Relaxed structures from a DFT study of self-trapped holes (a peroxide at charge +2) in amorphous Ga-Zn oxide (Ga:Zn = 5:1)

They can include metastable forms and reference structures, such as a clean host or a free molecule. Learned potentials proposed many of the starting structures, and made any amorphous part.

A periodic cell (Ga60O102Zn12), relaxed in r2SCAN:
174
Lattice="12.8269 0 0 0 12.8269 0 0 0 12.8269" pbc="T T T"
O 5.798 6.021 0.128
O 5.024 8.44 0.052
Ga 1.561 3.938 0.181
O 8.757 0.83 0.287
Ga 5.139 12.702 0.307
O 8.555 5.15 0.415
O 2.358 9.026 0.368
Ga 8.462 9.126 0.599
O 6.751 2.83 0.712
O 10.342 8.785 0.742
Ga 6.821 4.661 0.841
Ga 0.384 1.385 0.989
O 12.17 4.673 0.972
Ga 3.935 9.848 0.95
O 11.336 1.439 1.057
Ga 10.276 4.586 1.137
O 12.815 7.412 1.109
Ga 1.299 11.524 1.116
O 0.058 10.172 1.321
O 3.901 0.802 1.363
Ga 3.599 2.548 1.403
O 2.046 5.365 1.411
Ga 5.842 7.5 1.404
Ga 10.992 10.436 1.39
O 6.45 12.453 1.547
Ga 1.163 8.71 1.727
O 9.059 10.815 1.686
O 1.692 2.722 1.775
Zn 7.355 1.321 1.906
O 7.501 8.213 1.926
O 2.861 11.145 1.898
Ga 0.332 5.825 1.964
O 0.883 0.105 2.344
O 4.441 3.839 2.414
O 5.074 9.514 2.39
O 9.647 3.402 2.488
O 9.993 5.994 2.538
Ga 10.443 1.739 2.628
Ga 3.442 5.495 2.599
O 7.023 4.944 2.678
O 4.716 6.758 2.668
Zn 5.928 11.215 2.951
O 11.172 11.254 3.078
Zn 3.218 12.785 3.097
O 8.946 0.726 3.183
O 2.013 8.024 3.159
Ga 8.758 4.879 3.374
Ga 9.105 11.682 3.356
Ga 5.871 3.832 3.642
O 6.834 2.271 3.654
O 12.687 6.164 3.657
Ga 10.906 7.12 3.741
Ga 7.809 8.876 3.656
Ga 12.489 12.462 3.665
Zn 1.788 3.205 3.84
Zn 4.535 8.381 3.82
O 11.693 1.274 3.884
O 9.603 8.564 3.975
O 12.12 8.611 3.991
O 7.562 10.729 3.983
O 4.558 11.867 4.135
O 2.899 1.676 4.27
O 2.774 5.037 4.272
O 0.069 3.571 4.573
Ga 0.91 7.776 4.608
O 6.476 8.183 4.677
Ga 10.88 9.848 4.658
Ga 8.187 1.716 4.8
O 8.341 4.914 5.105
O 9.806 11.332 5.102
O 0.428 11.674 5.074
O 5.383 4.641 5.257
O 10.781 6.088 5.308
Ga 12.484 5.205 5.437
O 3.769 7.672 5.387
Ga 11.789 2.393 5.503
O 9.894 2.45 5.464
Ga 3.849 5.825 5.563
O 8.06 0.257 5.896
O 1.444 9.102 5.906
Ga 4.848 11.761 5.892
Ga 3.416 1.653 6.006
O 0.84 6.513 6.02
Ga 8.212 11.135 6.165
O 7.431 2.753 6.387
Ga 6.926 8.039 6.439
O 4.883 0.698 6.485
Ga 6.876 4.606 6.455
Ga 9.325 5.907 6.455
O 11.249 9.515 6.479
O 11.989 0.926 6.649
Ga 3.18 8.967 6.595
O 8.404 9.175 6.619
Ga 0.641 12.665 6.568
O 6.427 11.159 6.724
Zn 10.245 0.11 6.93
O 12.003 3.979 6.881
O 7.438 6.366 6.932
O 3.909 10.574 6.904
Ga 0.152 9.726 7.018
O 2.118 0.771 7.054
Zn 6.677 1.024 7.109
Ga 9.19 2.843 7.144
O 3.193 3.006 7.293
O 4.019 5.89 7.407
O 5.603 8.518 7.636
Ga 9.942 8.747 7.579
O 9.123 4.515 7.7
O 9.267 11.514 7.735
O 10.072 6.967 7.845
Zn 1.218 7.173 7.815
O 0.707 11.292 7.804
Ga 4.185 4.243 8.168
O 6.05 4.199 8.195
O 2.892 8.148 8.239
Ga 5.758 10.317 8.242
O 9.707 1.52 8.258
Ga 12.705 4.209 8.537
O 0.053 8.641 8.51
Ga 2.336 1.742 8.65
Ga 4.529 7.41 8.67
O 1.094 5.574 8.819
O 6.938 0.835 8.965
O 0.843 2.781 9.242
Zn 9.891 5.504 9.177
O 7.278 10.023 9.33
O 10.124 9.393 9.364
Ga 8.892 10.838 9.383
O 4.795 11.443 9.387
Ga 8.632 0.937 9.612
Ga 1.225 11.449 9.571
O 3.853 1.729 9.748
O 1.418 0.416 9.831
Zn 5.298 0.406 9.816
O 11.434 4.554 9.821
Ga 6.613 4.941 9.799
O 3.446 4.37 9.884
Ga 11.889 9.288 9.89
O 5.417 6.372 9.975
Ga 2.071 5.529 10.347
O 8.269 5.526 10.263
O 4.934 8.819 10.345
O 12.353 11.061 10.255
O 2.261 10.269 10.489
Ga 0.306 1.686 10.636
O 9.055 12.214 10.587
Ga 4.075 10.431 10.715
O 8.642 2.217 10.94
O 11.424 1.02 11.023
Ga 4.226 3.062 10.966
O 6.018 3.594 10.977
Zn 6.864 9.183 11.01
O 2.896 6.989 11.084
O 12.589 8.418 11.323
Zn 1.738 8.566 11.416
Ga 11.798 4.748 11.631
O 0.851 5.013 11.637
Ga 4.724 7.18 11.554
Ga 11.909 12.153 11.64
O 5.708 0.918 11.715
Ga 7.043 2.217 11.831
Ga 8.76 6.295 11.844
O 10.683 6.315 11.929
O 8.039 7.932 11.989
Ga 10.13 1.826 12.228
O 0.669 2.435 12.263
O 10.504 3.606 12.33
O 7.711 10.443 12.324
O 4.428 11.13 12.415
O 3.373 3.373 12.564
Ga 8.792 11.886 12.598
O 0.623 12.597 12.603
Ga 11.552 7.758 12.671
O 10.658 11.425 12.669

A periodic cell (Ga60O102Zn12, charge +2), relaxed in r2SCAN:
174
Lattice="12.8269 0 0 0 12.8269 0 0 0 12.8269" pbc="T T T"
Ga 1.615 4.122 0.246
O 5.528 6.03 0.202
Ga 5.012 12.694 0.234
O 8.268 0.71 0.31
O 2.381 8.921 0.337
O 8.233 4.952 0.361
O 9.594 1.292 0.531
Ga 8.448 9.054 0.514
O 10.325 8.887 0.631
O 6.512 2.739 0.79
Ga 3.919 9.838 0.823
Ga 6.415 4.584 0.887
Ga 0.724 1.477 1.066
O 12.784 7.441 1.097
Ga 1.343 11.569 1.061
O 12.824 4.694 1.166
O 0.073 10.241 1.226
O 3.793 0.834 1.282
O 11.788 1.959 1.321
Ga 11.34 3.791 1.348
O 2.329 5.568 1.334
Ga 10.976 10.485 1.349
Ga 3.739 2.62 1.383
Ga 5.772 7.623 1.402
O 6.242 12.382 1.54
O 9.048 10.895 1.619
Ga 1.125 8.771 1.655
O 2.886 11.106 1.823
O 1.898 2.826 1.87
O 7.493 8.21 1.876
Zn 6.982 1.235 2.092
Ga 8.87 4.982 2.145
Ga 0.718 6.114 2.14
O 10.188 6.185 2.106
O 5.002 9.412 2.295
O 1.005 0.093 2.396
Ga 10.291 1.544 2.41
O 4.664 3.909 2.378
O 9.915 3.428 2.458
Ga 3.617 5.508 2.601
O 7.123 4.925 2.69
O 4.864 6.773 2.772
Zn 5.743 11.142 2.926
Zn 3.164 -0.001 3.091
O 1.739 7.753 3.061
O 11.229 11.093 3.089
O 8.799 0.716 3.156
Ga 8.927 11.675 3.311
Ga 10.819 7.039 3.593
Ga 7.758 8.896 3.595
Ga 12.531 12.315 3.618
O 6.795 2.242 3.741
O 12.586 6.02 3.682
O 11.48 0.992 3.758
Ga 6.004 3.877 3.757
Zn 1.872 3.266 3.883
Zn 4.576 8.402 3.866
O 7.414 10.727 3.851
O 9.506 8.478 3.969
O 12.008 8.498 3.99
O 2.856 5.04 4.25
O 4.425 11.811 4.152
O 2.973 1.715 4.268
Ga 10.774 9.78 4.591
O 0.107 3.446 4.695
Ga 0.751 7.693 4.66
O 6.411 8.318 4.664
Ga 8.256 1.813 4.853
O 9.664 11.251 4.99
O 10.521 5.859 5.094
O 0.508 11.677 5.077
Ga 11.75 2.144 5.174
O 5.475 4.701 5.325
O 3.675 7.667 5.339
O 9.951 2.597 5.391
Ga 12.313 5.106 5.378
Ga 3.92 5.84 5.564
O 1.371 9.04 5.887
Ga 4.857 11.759 5.891
O 8.211 0.348 5.984
Ga 3.47 1.653 5.995
O 0.574 6.455 6.076
O 7.473 2.889 6.247
Ga 8.23 11.179 6.217
O 7.565 6.316 6.311
Ga 6.941 8.075 6.372
O 11.217 9.591 6.425
O 4.941 0.699 6.477
Ga 9.403 6.12 6.474
O 11.938 0.923 6.559
Ga 3.121 8.95 6.566
O 8.406 9.191 6.64
Ga 0.64 12.712 6.551
Ga 6.913 4.567 6.668
O 6.449 11.159 6.692
O 3.975 10.495 6.888
Zn 10.145 0.233 6.967
O 2.13 0.801 7.027
O 11.694 4.01 6.983
Ga 0.116 9.802 6.975
Zn 6.721 1.22 7.05
Ga 9.907 3.15 7.176
O 3.247 3.017 7.276
O 4.062 5.92 7.409
O 8.974 4.643 7.57
O 5.689 8.433 7.647
Ga 9.956 8.915 7.618
Zn 1.102 7.228 7.806
O 0.685 11.345 7.792
O 9.3 11.534 7.766
O 10.092 7.099 7.855
Ga 4.181 4.28 8.17
O 2.838 8.129 8.199
Ga 5.756 10.285 8.203
O 9.808 1.712 8.298
O 6.06 4.242 8.294
Ga 12.691 4.22 8.512
O 12.806 8.728 8.487
Ga 2.375 1.772 8.613
Ga 4.496 7.479 8.73
O 1.043 5.596 8.778
O 6.944 0.959 8.911
Zn 9.794 5.633 9.143
O 0.873 2.826 9.207
O 7.26 10.049 9.34
O 4.794 11.485 9.297
O 10.108 9.482 9.415
Ga 8.845 10.908 9.433
Ga 8.616 1.062 9.537
Ga 1.203 11.5 9.556
O 3.877 1.775 9.737
O 11.32 4.568 9.708
Zn 5.316 0.429 9.753
O 1.485 0.455 9.823
O 3.448 4.401 9.876
Ga 6.579 4.942 9.935
Ga 11.881 9.366 9.925
O 5.427 6.397 10.027
O 4.877 8.846 10.203
O 8.275 5.472 10.295
Ga 2.067 5.56 10.279
O 12.345 11.147 10.299
O 2.219 10.283 10.441
Ga 4.038 10.457 10.59
O 9.047 12.347 10.577
Ga 0.509 1.772 10.699
O 11.564 1.184 10.98
O 8.605 2.302 10.957
Ga 4.2 3.087 10.979
O 2.881 7.025 11.002
Zn 6.802 9.077 10.96
O 6.01 3.591 11.075
O 12.568 8.424 11.316
Ga 11.823 5.013 11.405
Zn 1.708 8.581 11.369
O 0.835 5.084 11.565
Ga 4.658 7.105 11.603
Ga 11.934 12.293 11.649
O 5.721 0.858 11.667
Ga 10.236 2.183 11.808
O 10.632 6.412 11.793
Ga 6.998 2.174 11.931
Ga 8.736 6.18 11.933
O 7.967 7.81 11.994
O 7.772 10.361 12.2
O 0.974 2.482 12.295
O 4.354 11.132 12.305
O 10.824 3.794 12.369
Ga 8.788 11.811 12.538
O 3.472 3.518 12.595
O 0.647 12.709 12.628
Ga 11.517 7.759 12.681
O 5.104 8.504 12.735
O 10.672 11.629 12.713

A periodic cell (Ga60O102Zn12, charge +2), relaxed in HSE06:
174
Lattice="12.8269 0 0 0 12.8269 0 0 0 12.8269" pbc="T T T"
Ga 1.603 4.117 0.249
O 5.542 6.033 0.188
Ga 5.008 12.697 0.236
O 8.297 0.703 0.309
O 2.369 8.945 0.337
O 8.244 4.963 0.357
O 9.581 1.29 0.533
Ga 8.458 9.049 0.513
O 10.332 8.899 0.625
O 6.527 2.755 0.775
Ga 3.915 9.843 0.818
Ga 6.432 4.596 0.878
Ga 0.725 1.466 1.071
O 12.785 7.435 1.078
Ga 1.343 11.562 1.074
O 12.807 4.694 1.153
O 0.075 10.238 1.232
O 3.803 0.849 1.284
O 11.79 1.936 1.328
Ga 11.35 3.754 1.327
Ga 3.725 2.629 1.38
O 2.31 5.551 1.353
Ga 5.766 7.628 1.391
Ga 10.979 10.489 1.366
O 6.231 12.398 1.545
Ga 1.117 8.761 1.647
O 9.071 10.903 1.634
O 2.901 11.125 1.808
O 1.89 2.819 1.873
O 7.484 8.223 1.865
Zn 6.978 1.25 2.087
Ga 8.878 4.979 2.139
Ga 0.696 6.111 2.137
O 10.156 6.211 2.131
O 4.992 9.405 2.286
O 1 0.084 2.401
Ga 10.287 1.539 2.412
O 9.927 3.427 2.44
O 4.656 3.905 2.378
Ga 3.611 5.502 2.6
O 7.129 4.919 2.674
O 4.858 6.767 2.749
Zn 5.721 11.141 2.913
Zn 3.17 0.011 3.097
O 1.71 7.75 3.058
O 11.267 11.063 3.111
O 8.796 0.72 3.158
Ga 8.883 11.68 3.309
Ga 10.807 7.032 3.614
Ga 7.758 8.893 3.586
Ga 12.535 12.31 3.631
O 6.807 2.26 3.736
Ga 6.005 3.886 3.743
O 12.573 6.007 3.678
O 11.478 0.985 3.756
O 7.39 10.714 3.825
Zn 1.872 3.264 3.894
Zn 4.606 8.382 3.864
O 9.498 8.479 3.978
O 11.989 8.476 4.016
O 4.422 11.812 4.157
O 2.962 1.714 4.293
O 2.867 5.038 4.251
Ga 10.763 9.781 4.585
O 0.101 3.44 4.706
Ga 0.74 7.691 4.659
O 6.431 8.299 4.666
Ga 8.249 1.825 4.861
O 9.634 11.241 4.967
O 10.524 5.852 5.109
O 0.522 11.701 5.092
Ga 11.743 2.138 5.166
O 5.484 4.719 5.306
O 3.68 7.669 5.335
O 9.95 2.594 5.405
Ga 12.314 5.102 5.376
Ga 3.925 5.845 5.558
O 1.367 9.033 5.891
Ga 4.859 11.754 5.889
O 8.21 0.356 5.981
Ga 3.462 1.644 6.015
O 0.577 6.448 6.066
O 7.453 2.896 6.24
Ga 8.236 11.184 6.226
O 7.571 6.311 6.328
Ga 6.957 8.074 6.375
O 11.216 9.62 6.419
O 4.934 0.689 6.475
Ga 9.403 6.108 6.482
O 11.935 0.928 6.554
Ga 3.121 8.948 6.559
Ga 0.635 12.722 6.57
Ga 6.9 4.57 6.659
O 8.411 9.196 6.652
O 6.454 11.156 6.684
O 3.987 10.482 6.878
Zn 10.135 0.254 6.969
O 2.119 0.812 7.05
Zn 6.715 1.224 7.05
O 11.708 4.01 6.996
Ga 0.117 9.814 6.966
Ga 9.939 3.154 7.187
O 3.26 3.007 7.295
O 4.064 5.918 7.398
O 8.986 4.633 7.57
Ga 9.969 8.912 7.606
O 5.707 8.435 7.651
Zn 1.102 7.226 7.798
O 0.679 11.349 7.8
O 9.298 11.55 7.764
O 10.085 7.1 7.85
Ga 4.176 4.29 8.17
O 2.85 8.12 8.186
Ga 5.771 10.288 8.198
O 9.803 1.721 8.307
O 6.054 4.258 8.288
Ga 12.698 4.227 8.524
O 12.799 8.731 8.468
Ga 2.372 1.78 8.63
Ga 4.507 7.487 8.722
O 1.049 5.6 8.784
O 6.941 0.96 8.911
Zn 9.788 5.632 9.142
O 0.867 2.827 9.221
O 7.271 10.058 9.339
O 4.809 11.476 9.298
O 10.123 9.493 9.393
Ga 8.857 10.909 9.421
Ga 8.61 1.058 9.536
Ga 1.206 11.504 9.56
O 11.329 4.591 9.709
Zn 5.312 0.429 9.757
O 1.474 0.456 9.832
O 3.861 1.771 9.761
O 3.444 4.405 9.873
Ga 6.572 4.947 9.929
Ga 11.889 9.369 9.912
O 5.417 6.397 10.02
O 4.885 8.842 10.207
O 8.264 5.482 10.294
Ga 2.067 5.562 10.286
O 12.359 11.139 10.312
O 2.233 10.286 10.427
Ga 4.049 10.453 10.587
O 9.047 12.341 10.569
Ga 0.504 1.77 10.708
O 11.566 1.171 10.993
O 8.6 2.284 10.963
Ga 4.192 3.097 10.978
O 2.876 7.023 11.013
Zn 6.82 9.084 10.955
O 6.001 3.591 11.06
O 12.561 8.423 11.303
Ga 11.823 5.01 11.411
Zn 1.708 8.591 11.368
O 0.834 5.069 11.561
Ga 4.654 7.108 11.595
O 5.724 0.855 11.673
Ga 11.948 12.284 11.661
Ga 10.229 2.163 11.808
O 10.636 6.403 11.81
Ga 6.986 2.179 11.92
Ga 8.739 6.184 11.928
O 7.983 7.816 11.989
O 7.789 10.362 12.213
O 0.967 2.473 12.305
O 4.364 11.131 12.3
O 10.835 3.769 12.354
Ga 8.806 11.808 12.531
O 3.457 3.515 12.592
O 0.655 12.7 12.639
Ga 11.515 7.768 12.674
O 5.085 8.498 12.733
O 10.681 11.632 12.723

A periodic cell (Ga60O102Zn12), relaxed in HSE06:
174
Lattice="12.8269 0 0 0 12.8269 0 0 0 12.8269" pbc="T T T"
O 5.85 6.013 0.114
O 4.954 8.401 0.087
Ga 1.546 3.936 0.183
O 8.786 0.812 0.294
Ga 5.135 12.71 0.314
O 8.585 5.153 0.416
O 2.327 9.085 0.368
Ga 8.469 9.131 0.604
O 6.778 2.837 0.701
O 10.347 8.787 0.74
Ga 6.855 4.662 0.842
Ga 0.383 1.377 0.993
O 12.171 4.693 0.962
Ga 3.924 9.855 0.967
O 11.343 1.447 1.067
Ga 10.288 4.577 1.144
O 12.819 7.415 1.086
Ga 1.296 11.523 1.135
O 0.051 10.179 1.35
O 3.907 0.817 1.369
Ga 3.586 2.554 1.398
O 2.04 5.357 1.413
Ga 5.847 7.463 1.377
Ga 10.99 10.436 1.4
O 6.439 12.466 1.553
Ga 1.149 8.714 1.723
O 9.071 10.803 1.695
O 1.689 2.72 1.777
Zn 7.366 1.319 1.9
O 7.483 8.223 1.914
O 2.86 11.164 1.91
Ga 0.333 5.841 1.957
O 0.86 0.104 2.347
O 4.441 3.832 2.412
O 5.062 9.532 2.397
O 9.665 3.398 2.494
O 9.993 5.982 2.548
Ga 10.446 1.73 2.635
Ga 3.444 5.489 2.587
O 7.04 4.929 2.678
O 4.727 6.74 2.657
Zn 5.921 11.222 2.954
O 1.98 8.005 3.147
O 11.171 11.245 3.093
Zn 3.237 12.791 3.108
O 8.951 0.72 3.189
Ga 8.767 4.863 3.379
Ga 9.096 11.677 3.356
Ga 5.878 3.826 3.63
O 12.672 6.154 3.647
Ga 7.808 8.88 3.639
O 6.847 2.275 3.655
Ga 10.897 7.108 3.746
Ga 12.48 12.459 3.675
Zn 1.787 3.197 3.846
Zn 4.595 8.36 3.819
O 11.684 1.269 3.897
O 9.592 8.551 3.975
O 12.101 8.596 3.995
O 7.557 10.724 3.969
O 4.57 11.879 4.157
O 2.897 1.672 4.293
O 2.785 5.032 4.26
O 0.07 3.564 4.588
Ga 0.89 7.772 4.6
O 6.498 8.183 4.68
Ga 10.861 9.836 4.653
Ga 8.187 1.711 4.804
O 8.354 4.89 5.107
O 9.787 11.315 5.093
O 0.43 11.689 5.085
O 5.396 4.642 5.241
O 10.779 6.081 5.311
Ga 12.479 5.2 5.434
O 3.785 7.666 5.38
O 9.889 2.433 5.48
Ga 11.785 2.394 5.512
Ga 3.864 5.82 5.534
O 8.054 0.257 5.899
O 1.438 9.096 5.899
Ga 4.858 11.749 5.906
Ga 3.413 1.632 6.022
O 0.828 6.513 6.006
Ga 8.218 11.137 6.175
O 7.423 2.752 6.393
Ga 6.88 4.606 6.446
Ga 6.947 8.045 6.439
O 4.875 0.679 6.506
Ga 9.328 5.899 6.455
O 11.252 9.519 6.471
Ga 3.171 8.959 6.576
O 8.415 9.179 6.626
Ga 0.635 12.671 6.579
O 11.991 0.934 6.657
O 6.434 11.144 6.731
Zn 10.238 0.138 6.944
O 12.006 3.979 6.884
O 7.446 6.364 6.902
O 3.929 10.544 6.901
Ga 0.153 9.737 7.006
O 2.109 0.769 7.07
Zn 6.673 1.023 7.114
Ga 9.175 2.846 7.147
O 3.199 2.987 7.302
O 4.018 5.857 7.377
O 5.631 8.5 7.649
Ga 9.955 8.744 7.572
O 9.12 4.515 7.699
O 9.276 11.525 7.728
O 10.063 6.967 7.84
Zn 1.201 7.168 7.806
O 0.704 11.294 7.806
Ga 4.186 4.225 8.167
O 6.047 4.224 8.196
O 2.905 8.118 8.21
O 9.69 1.535 8.27
Ga 5.764 10.303 8.251
Ga 12.695 4.208 8.542
O 0.053 8.65 8.495
Ga 4.529 7.345 8.582
Ga 2.326 1.745 8.659
O 1.08 5.575 8.822
O 6.934 0.852 8.974
O 0.829 2.777 9.245
Zn 9.872 5.507 9.179
O 10.139 9.405 9.345
O 7.297 10.029 9.32
Ga 8.906 10.844 9.367
O 4.812 11.442 9.391
Ga 8.624 0.944 9.622
Ga 1.228 11.456 9.57
O 1.412 0.419 9.839
Zn 5.291 0.415 9.818
O 3.838 1.74 9.76
O 11.427 4.566 9.819
Ga 6.592 4.959 9.808
O 3.438 4.384 9.875
Ga 11.897 9.299 9.877
O 5.387 6.388 9.955
Ga 2.059 5.538 10.345
O 8.248 5.539 10.273
O 12.366 11.063 10.262
O 4.969 8.858 10.387
O 2.279 10.28 10.469
Ga 0.303 1.686 10.644
O 9.059 12.214 10.575
Ga 4.087 10.452 10.729
O 11.43 1.014 11.04
O 8.632 2.206 10.96
Ga 4.205 3.079 10.964
O 5.998 3.597 10.964
Zn 6.897 9.202 11.002
O 2.868 7.007 11.075
O 12.577 8.431 11.315
Zn 1.727 8.594 11.417
Ga 4.689 7.245 11.507
Ga 11.789 4.758 11.625
O 0.845 4.997 11.628
O 5.706 0.918 11.72
Ga 11.921 12.149 11.651
Ga 7.022 2.229 11.819
Ga 8.758 6.302 11.85
O 10.682 6.326 11.911
O 8.054 7.942 11.992
Ga 10.133 1.824 12.238
O 0.676 2.423 12.27
O 10.521 3.599 12.335
O 7.73 10.45 12.33
O 4.428 11.136 12.432
O 3.359 3.375 12.562
Ga 8.815 11.886 12.578
O 0.628 12.587 12.614
Ga 11.546 7.763 12.66
O 10.669 11.417 12.671

A periodic cell (Ga60O102Zn12, charge +1, net moment 1 μB), relaxed in HSE06:
174
Lattice="12.8269 0 0 0 12.8269 0 0 0 12.8269" pbc="T T T"
Ga 1.63 3.899 0.134
O 5.956 5.983 0.112
O 4.917 8.351 0.105
O 8.775 0.768 0.331
O 8.634 5.052 0.332
Ga 5.151 12.704 0.322
O 2.313 9.108 0.353
Ga 8.448 9.126 0.622
O 6.798 2.807 0.717
O 10.329 8.795 0.746
Ga 6.887 4.622 0.859
O 12.053 4.75 0.857
Ga 0.394 1.377 0.985
O 12.809 7.398 1.026
Ga 3.918 9.844 0.982
O 11.334 1.534 1.061
Ga 1.291 11.513 1.149
Ga 10.238 4.705 1.242
O 0.039 10.167 1.34
O 3.918 0.794 1.384
Ga 3.603 2.528 1.421
O 2.013 5.317 1.395
Ga 5.861 7.407 1.353
Ga 10.983 10.437 1.409
O 6.447 12.451 1.566
Ga 1.135 8.695 1.692
O 9.062 10.816 1.692
O 1.694 2.703 1.752
Zn 7.34 1.303 1.939
Ga 0.321 5.838 1.912
O 7.472 8.213 1.923
O 2.843 11.146 1.941
O 0.826 0.101 2.34
O 4.434 3.834 2.41
O 5.057 9.533 2.404
O 9.689 3.444 2.53
Ga 3.418 5.494 2.579
O 9.892 6.043 2.573
O 4.728 6.716 2.645
Ga 10.434 1.756 2.656
O 7.052 4.914 2.687
Zn 5.913 11.213 2.967
O 1.939 7.906 3.091
O 11.162 11.241 3.098
Zn 3.246 12.768 3.122
O 8.946 0.735 3.199
Ga 8.743 4.863 3.446
Ga 9.084 11.685 3.364
Ga 5.861 3.827 3.634
O 12.586 6.101 3.583
Ga 7.81 8.88 3.644
O 6.838 2.28 3.675
Ga 12.466 12.46 3.681
Ga 10.882 7.125 3.761
Zn 4.654 8.334 3.819
O 11.677 1.273 3.895
Zn 1.787 3.187 3.856
O 9.599 8.574 3.968
O 12.104 8.592 3.992
O 7.554 10.72 3.971
O 2.767 5.021 4.246
O 4.578 11.881 4.18
O 2.901 1.664 4.287
O 0.064 3.555 4.587
Ga 0.892 7.78 4.583
O 6.521 8.155 4.689
Ga 10.865 9.854 4.651
Ga 8.173 1.715 4.83
O 9.782 11.331 5.097
O 0.41 11.678 5.085
O 5.39 4.646 5.241
O 8.339 4.889 5.16
O 10.756 6.078 5.31
Ga 12.457 5.194 5.413
O 3.782 7.659 5.359
O 9.883 2.437 5.49
Ga 11.78 2.396 5.521
Ga 3.851 5.812 5.511
O 8.043 0.264 5.921
O 1.449 9.099 5.868
Ga 4.87 11.752 5.928
Ga 3.418 1.618 6.018
O 0.81 6.51 5.962
Ga 8.221 11.145 6.188
O 7.424 2.761 6.419
O 4.884 0.684 6.528
Ga 6.863 4.611 6.462
Ga 9.329 5.903 6.492
Ga 6.964 8.044 6.453
O 11.256 9.527 6.462
Ga 3.178 8.962 6.555
O 8.425 9.183 6.624
Ga 0.636 12.672 6.57
O 11.997 0.937 6.657
O 6.44 11.141 6.75
O 11.999 3.987 6.886
O 7.445 6.363 6.943
O 3.937 10.539 6.916
Zn 10.248 0.145 6.955
Ga 0.163 9.742 6.978
O 2.116 0.755 7.066
Zn 6.677 1.034 7.148
Ga 9.179 2.855 7.162
O 3.181 2.98 7.291
O 3.996 5.827 7.354
O 5.63 8.492 7.645
Ga 9.961 8.756 7.57
O 9.155 4.517 7.731
O 9.284 11.539 7.736
Zn 1.192 7.158 7.769
O 0.71 11.293 7.792
O 10.079 6.981 7.856
Ga 4.176 4.2 8.16
O 6.032 4.232 8.204
O 2.902 8.098 8.176
O 9.717 1.552 8.289
Ga 5.755 10.293 8.264
Ga 12.682 4.204 8.547
Ga 4.521 7.299 8.506
O 0.063 8.649 8.464
Ga 2.325 1.74 8.651
O 1.058 5.582 8.818
O 6.961 0.937 9.018
O 0.823 2.776 9.241
Zn 9.885 5.531 9.198
O 10.141 9.419 9.341
O 7.308 10.035 9.311
Ga 8.91 10.862 9.371
O 4.824 11.469 9.39
Ga 1.243 11.461 9.546
Ga 8.659 0.967 9.645
O 3.85 1.749 9.741
O 1.417 0.423 9.838
Zn 5.313 0.431 9.817
Ga 6.573 4.978 9.812
Ga 11.903 9.297 9.84
O 3.449 4.39 9.877
O 11.432 4.565 9.867
O 5.37 6.417 9.937
O 12.385 11.052 10.245
O 8.237 5.541 10.264
Ga 2.079 5.564 10.311
O 4.991 8.925 10.399
O 2.291 10.3 10.458
Ga 0.298 1.682 10.634
O 9.05 12.224 10.596
Ga 4.09 10.502 10.74
Ga 4.233 3.073 10.95
O 11.441 0.974 11.047
O 8.701 2.225 11.024
O 6.023 3.593 10.965
O 2.847 7.053 11.026
Zn 6.91 9.221 10.994
O 12.565 8.43 11.286
Ga 4.651 7.336 11.436
Zn 1.711 8.63 11.397
Ga 11.863 4.892 11.628
O 0.905 5.02 11.637
Ga 11.955 12.106 11.648
O 5.723 0.917 11.728
Ga 7.04 2.224 11.826
Ga 8.714 6.312 11.837
O 10.654 6.352 11.884
O 8.046 7.95 12
Ga 10.143 1.666 12.268
O 0.636 2.45 12.259
O 10.581 3.523 12.343
O 7.705 10.438 12.346
O 4.426 11.136 12.456
O 3.401 3.332 12.561
Ga 11.519 7.804 12.632
Ga 8.8 11.849 12.618
O 0.639 12.591 12.621
O 10.679 11.438 12.688
